amorphous InGaZnO4 with an amorphous SiO2 overlayer, Zn atom (bonded to 3 O at 1.86 to 2.25 Å, 1 Zn at 2.59 Å and 1 Ga at 2.79 Å; 1.7 Å from the defect's centre; 0.8 Å into the amorphous InGaZnO4 from the interface) at an O vacancy (charge 0; 2.2 Å into the amorphous InGaZnO4 from the interface) in a stack | HSE06 (remark: one small model of the interface) | Zn IAO charge (ground state): 1.37 e